First-principles data

* PtHg (P4/mmm), (111) surface: r2SCAN workfunction 4.49 eV